First-principles data

Calculations on ScNi2Cu3 (P6/mmm) with r2SCAN yield a states at the Fermi level of 0.45 per eV per atom.
With r²SCAN+U+rVV10, we obtain for TlCu(CO3)(OH) (P63/m) an energy above hull of 6 meV/atom, a density of 5.66 g/cm³ and a formation energy with spin-orbit coupling of -1.157 eV/atom.
Calculations on Y6FeAl2 (P-62m) with r2SCAN yield a colour CIELAB (L*) of 71, a colour CIELAB (a*) of 8, a colour CIELAB (b*) of -5 and a colour CIELAB (C*) of 9.
With r2SCAN, we obtain for Rb2Li2SiO4 (P-1) an electrons per atom (filled shells, Rb 4p) of 5.9, a band centre from the valence band top (filled shells, Rb 4p) of -9.77 eV, an electrons per atom (filled shells, Si 3p) of 0.9, a band centre from the valence band top (filled shells, Si 3p) of -3.32 eV, an electrons per atom (filled shells, O 2p) of 5.3 and a band centre from the valence band top (filled shells, O 2p) of -1.78 eV.
Calculations on Y2CuP (Amm2) with r2SCAN yield a colour CIELAB (L*) of 67, a colour CIELAB (a*) of 7, a colour CIELAB (b*) of 1 and a colour CIELAB (C*) of 7.
Calculations on Y2NiAuAl4 (Amm2) with r2SCAN yield a states at the Fermi level of 0.22 per eV per atom.
Calculations on Mn8O21 (P-1) with r²SCAN+U yield a formation energy of -1.10 eV per atom.
With r²SCAN+rVV10, we obtain for Cs2Y6N2Te7 (C2/m) a formation energy of -1.77 eV per atom.
With r2SCAN, we obtain for Ca2MgBiN (P4/mmm) a permittivity at 633 nm (ε1) of 11 and a permittivity at 633 nm (ε2) of 3.9.
With HSE06, we obtain for ZnTa4S8 (F-43m) a theoretical band gap of 0.62 eV.
With HSE06, we obtain for Ba2Au4Ge3Si (P-4m2) a theoretical band gap of 0.00 eV.
With r2SCAN, we obtain for K3Y(PO4)2 (P-3m1) an electron effective mass of 0.51 electron masses.
Calculations on Ag4ZrS4 (I-42m) with r2SCAN yield a mean Bader basin volume (Ag) of 22.4 Å³, a mean Bader basin volume (Zr) of 13.8 Å³ and a mean Bader basin volume (S) of 26.3 Å³.
Calculations on La2AgSi2 (P4/mbm) with r2SCAN yield a colour CIELAB (L*) of 74, a colour CIELAB (a*) of 0.00, a colour CIELAB (b*) of -2 and a colour CIELAB (C*) of 2.
Calculations on C15H14F2N2Si (P-1) with HSE06 yield a theoretical band gap of 2.65 eV.
Calculations on CeU2Se6 (C2/m) with r²SCAN+rVV10 yield a sizes of spin moments (with spin-orbit coupling, Ce) of 0.71 μB and a sizes of spin moments (with spin-orbit coupling, U) of 1.64 μB.
Calculations on RbGdTe4 (P4/nbm) with r²SCAN+rVV10 yield an elastic constant (C11) of 63.8 GPa, an elastic constant (C12) of 36.6 GPa, an elastic constant (C13) of 13.1 GPa, an elastic constant (C33) of 39.4 GPa, an elastic constant (C44) of 14.0 GPa and an elastic constant (C66) of 42.1 GPa.
Calculations on Na2ScOsO6 (C2/m) with r2SCAN yield a states at Fermi level with spin-orbit coupling of 0.28 per eV per atom and a cohesive energy with spin-orbit coupling of 5.17 eV/atom.
Calculations on Cs5AsSe4F2 (Amm2) with r²SCAN+rVV10 yield a formation energy of -1.58 eV per atom.
Calculations on Sc3PtO (Cmcm) with r2SCAN yield a mean Bader basin volume (Sc) of 11.7 Å³, a mean Bader basin volume (Pt) of 33.1 Å³ and a mean Bader basin volume (O) of 13.1 Å³.
Calculations on Cu4Au3Zn (Immm) with r2SCAN yield a bulk modulus of 153 GPa.
Calculations on Fe2Pd6Zn (Fmmm) with r2SCAN yield a log moment slope with log volume of 0.27 and a hydrostatic bulk modulus of 169 GPa.
Calculations on RhPtAl (I4mm) with r2SCAN yield an electrons per atom (filled shells, Rh 4d) of 8.4, a band centre from the Fermi level (filled shells, Rh 4d) of -2.39 eV, an electrons per atom (filled shells, Pt 5d) of 9.0, a band centre from the Fermi level (filled shells, Pt 5d) of -3.69 eV, an electrons per atom (filled shells, Al 3p) of 2.1 and a band centre from the Fermi level (filled shells, Al 3p) of -4.73 eV.
With r²SCAN+rVV10, we obtain for SrLaCuSe3 (Pnma) an energy above hull of 15 meV/atom, a cohesive energy of 4.90 eV/atom and a density of 5.63 g/cm³.
Calculations on Cu2Mg11O13 (C2/m) with r2SCAN yield an electron effective mass of 4.00 electron masses.
With r²SCAN+rVV10, we obtain for C10H15N5O4 (P2_1) a nearest neighbours (H–O) of 0.98 Å, a nearest neighbours (H–N) of 1.02 Å, a nearest neighbours (C–H) of 1.08 Å, a nearest neighbours (C–N) of 1.32 Å and a nearest neighbours (C–O) of 1.41 Å.
With r2SCAN, we obtain for TmRhB4 (Pbam) an interband ε2 (3 eV) of 14 and an interband ε2 (5 eV) of 9.1.
With r²SCAN+rVV10, we obtain for RbAg2AsS4 (I222) an electron effective mass of 0.54 electron masses.
With r2SCAN, we obtain for YCu2As2O4Se2 (C2/m) a nearest neighbours (As–O) of 1.74 Å, a nearest neighbours (Y–O) of 2.32 Å and a nearest neighbours (Cu–Se) of 2.42 Å.
With r2SCAN, we obtain for Zr5Pb3Te (P63/mcm) an electrons per atom (filled shells, Zr 4d) of 3.1, a band centre from the Fermi level (filled shells, Zr 4d) of -1.90 eV, an electrons per atom (filled shells, Pb 6s) of 1.5, a band centre from the Fermi level (filled shells, Pb 6s) of -9.37 eV, an electrons per atom (filled shells, Pb 6p) of 3.0 and a band centre from the Fermi level (filled shells, Pb 6p) of -2.70 eV.
Calculations on Sc11Zn4Al9 (Cmmm) with r2SCAN yield a mean Bader basin volume (Sc) of 12.5 Å³, a mean Bader basin volume (Zn) of 22.8 Å³ and a mean Bader basin volume (Al) of 24.7 Å³.
With r2SCAN, we obtain for cubic GaV4Se8 a reflectance (450 nm) of 38 %, a reflectance (550 nm) of 41 %, a reflectance (633 nm) of 39 % and a reflectance (650 nm) of 40 %.